DFT results

HSE06@PBE run on Hg₄GeS₆ in No. 9, +1.5% equibiaxial strain in (001), other strain components zero finished: theoretical smallest valence-to-conduction band gap at the same k-point = 1.112 eV